{"compound": "Sc4SnBiTe2", "space_group": "P2/m", "method": "HSE06", "N(E) within ~0.2 eV of E_F [states/eV per atom]": 0.284}